Simulation summary

- rhombohedral InZn3Cd12NTe15 (R3m, No. 160): HSE06 hybrid DFT V/N 32.4 Å³ per atom